Simulation summary

With r2SCAN+rVV10, we obtain for Ag<sub>2</sub>F(01-11) grown on ZnSe<sub>2</sub>(110) a shortest nearest-neighbor distance across the interface of 1.98 Å and an interface dipole of -0.15 eV. With r2SCAN+rVV10 with HSE06 band edges, we obtain for a WS<sub>2</sub>/WSi<sub>2</sub>N<sub>4</sub> van der Waals heterostructure (remark: this method failed a lab check: barrier for holes) a valence band offset ΔE<sub>v</sub> (positive if lower in WS<sub>2</sub>) of 0.163 eV. Calculations on Al(111) on top of S-terminated Ti<sub>2</sub>SC(0001) with r2SCAN+rVV10 yield a reversible work per unit area to separate the interface into two free surfaces of 1.62 J/m2, an interfacial work of adhesion (bounded above by 2γ of the metal) of 1.62 J/m2, a Young contact angle θ<sub>Y</sub> of 55 degrees and a vertical distance across the interface of 2.16 Å. With r2SCAN+rVV10, we obtain for C2/m NbSb2(10-1) on P63/mmc Nb2GaC(0001) a work per unit area to separate the interface into two free surfaces of 2.70 J/m2, a shortest nearest-neighbor distance across the interface of 2.64 Å and a contact potential difference of 0.08 eV. With r2SCAN+rVV10 with dielectric-dependent hybrid r2SCAN band edges, we obtain for AlSb(110) on ZnTe(110) a valence band offset ΔE<sub>v</sub> (positive if lower in ZnTe) of 0.56 eV. Calculations on V2C on α-Ga2O3(0001) with DFT-r2SCAN yield a γ<sub>int</sub> of 0.04 J/m2. With r2SCAN+rVV10, we obtain for Cu(110) grown on Ta<sub>2</sub>Se<sub>3</sub>(10-1) a work per unit area to separate the interface into two free surfaces of 1.21 J/m2, a shortest nearest-neighbor distance across the interface of 2.40 Å and a contact potential difference of -0.13 eV. Calculations on Au(111) on top of CaF<sub>2</sub>(111) with r2SCAN+rVV10 with HSE06 band edges yield a φ<sub>Bn</sub> of 4.62 eV. With r2SCAN+rVV10 with HSE06 band edges, we obtain for CoAl(110) on top of polar orthorhombic hafnia-type HfO<sub>2</sub>(100) a φ<sub>Bn</sub> of 2.17 eV. Calculations on Os(0001) on top of CuAlO<sub>2</sub>(01−12) with r2SCAN+rVV10 yield a vertical distance across the interface of 2.03 Å. With r2SCAN+rVV10, we obtain for Ca(111) on B-ended Ta2B(001) (CuAl2 structure) a reversible work per unit area to separate the interface into two free surfaces of 2.47 J/m2, an interfacial work of adhesion (bounded above by 2γ of the metal) of 1.12 J/m2, a Young contact angle θ<sub>Y</sub> of 0 degrees and a vertical distance across the interface of 2.14 Å. With r2SCAN+rVV10, we obtain for cubic GeTe(100) grown on AgScO<sub>2</sub>(01-12) a work per unit area to separate the interface into two free surfaces of 0.60 J/m2, a shortest nearest-neighbor distance across the interface of 2.02 Å and an interface dipole of 0.74 eV. Calculations on Pm-3m CuAu3(110) on R3m KNO3(11-20) with r2SCAN+rVV10 (remark: this method failed a lab check: work of separation) yield a work per unit area to separate the interface into two free surfaces of 0.42 J/m2. Calculations on amorphous ZrO<sub>2</sub> with a W<sub>3</sub>Ir metal gate with DFT-r2SCAN (remark: a learned potential made the glass; this method failed a lab check: effective work function on HfO₂) yield an EWF of 4.099 eV. With HSE06 with spin–orbit coupling, we obtain for the junction between ZnSe and GaAs<sub>1−x</sub>P<sub>x</sub> (x = 0.375) (substrate: Ge(110)) (remark: this method failed a lab check: barrier for electrons) a conduction band offset ΔE<sub>c</sub> (positive if lower in ZnSe) of 0.059 eV. Calculations on NdScO<sub>3</sub>(101) on BaTe<sub>3</sub>(001) with r2SCAN+rVV10 with HSE06 band edges (remark: 4f levels left out) yield a valence band offset ΔE<sub>v</sub> (positive if lower in BaTe<sub>3</sub>) of -1.75 eV and a conduction band offset ΔE<sub>c</sub> (positive if lower in BaTe<sub>3</sub>) of 2.98 eV. Calculations on ZrS<sub>2</sub>(0001) on NiF<sub>2</sub>(100) with r2SCAN+rVV10 with HSE06 band edges yield a valence band offset ΔE<sub>v</sub> (positive if lower in NiF<sub>2</sub>) of 2.19 eV and a conduction band offset ΔE<sub>c</sub> (positive if lower in NiF<sub>2</sub>) of -2.13 eV. Calculations on HfSi(110) grown on Ca<sub>2</sub>Sn(001) with r2SCAN+rVV10 yield a shortest nearest-neighbor distance across the interface of 2.70 Å and an interface dipole of 0.98 eV. Calculations on crystalline Ti3MoC4 on amorphous Al2O3 with DFT-r2SCAN (remark: a learned potential made the glass; this method failed its lab check) yield an EWF of 4.433 eV. Calculations on the c-BN(110)–Ta<sub>3</sub>Sn interface with DFT-r2SCAN yield a γ<sub>int</sub> of 3.31 J/m2. With HSE06 with spin–orbit coupling, we obtain for In0.625Ga0.375P0.1875Sb0.8125/In0.25Al0.75Sb on GaSb(001) a conduction band offset ΔE<sub>c</sub> (positive if lower in In<sub>0.625</sub>Ga<sub>0.375</sub>P<sub>0.1875</sub>Sb<sub>0.8125</sub>) of 0.747 eV, a valence band offset ΔE<sub>v</sub> (positive if lower in In<sub>0.25</sub>Al<sub>0.75</sub>Sb) of 0.215 eV, a calculated bandgap of In<sub>0.625</sub>Ga<sub>0.375</sub>P<sub>0.1875</sub>Sb<sub>0.8125</sub> of 0.301 eV and a calculated bandgap of In<sub>0.25</sub>Al<sub>0.75</sub>Sb of 1.262 eV. Calculations on 1L phosphorene in contact with AuIn<sub>2</sub>(111) with r2SCAN+rVV10 with HSE06 band edges (remark: this method failed a lab check: a barrier's change between two contacts, against spectra) yield a φ<sub>Bn</sub> of 0.343 eV and a φ<sub>Bp</sub> of 1.174 eV. Calculations on amorphous HfO<sub>2</sub> with a crystalline Ti<sub>3</sub>VC<sub>4</sub> metal gate, with 7 interfacial O atoms per nm² with r2SCAN with HSE06 band edges (remark: a learned potential made the glass; doubtful) yield a φ<sub>Bp</sub> of 4.205 eV. Calculations on MoP(10-10) grown on IrP<sub>3</sub>(110) with r2SCAN+rVV10 (remark: this method failed a lab check: work of separation) yield a work per unit area to separate the interface into two free surfaces of 1.96 J/m2. Calculations on ThP(100) grown on rhombohedral CuAlO<sub>2</sub>(01-12) with r2SCAN+rVV10 yield a shortest nearest-neighbor distance across the interface of 2.16 Å and an interface dipole of -0.41 eV. Calculations on amorphous HfO<sub>2</sub> with a Ba<sub>3</sub>Sc metal gate with DFT-r2SCAN (remark: a learned potential made the glass; this method failed a lab check: effective work function on HfO₂) yield an EWF of 3.259 eV. With r2SCAN with HSE06 band edges, we obtain for the 4H-SiC(0001)–TaIr<sub>3</sub> interface (remark: this method failed its lab check) a φ<sub>Bn</sub> of 1.93 eV and a φ<sub>Bp</sub> of 1.21 eV. Calculations on NiSi<sub>2</sub>(110) grown on Ra(110) with r2SCAN+rVV10 yield a work per unit area to separate the interface into two free surfaces of 1.69 J/m2, a shortest nearest-neighbor distance across the interface of 3.01 Å and a contact potential difference of 2.21 eV. With r2SCAN+rVV10 with HSE06 band edges, we obtain for Pt(111) on top of BaWO<sub>4</sub>(101) a φ<sub>Bn</sub> of 3.62 eV. Calculations on K<sub>3</sub>OI(110) on OsP<sub>2</sub>(010) with r2SCAN+rVV10 with HSE06 band edges yield a valence band offset ΔE<sub>v</sub> (positive if lower in OsP<sub>2</sub>) of 0.89 eV and a conduction band offset ΔE<sub>c</sub> (positive if lower in OsP<sub>2</sub>) of 1.87 eV. Calculations on LuIr<sub>2</sub>(100) grown on Sr<sub>2</sub>TiO<sub>4</sub>(001) with r2SCAN+rVV10 yield a shortest nearest-neighbor distance across the interface of 1.99 Å and an interface dipole of 2.54 eV. Calculations on the Ag(In) alloy at 750 K with DFT-r2SCAN yield a ΔG<sub>seg</sub> (bulk → GB) of -0.105 eV, a lowest site segregation energy ΔE<sub>seg</sub> of -0.209 eV and a lattice volume expansion per solute atom of 4.153 Å^3.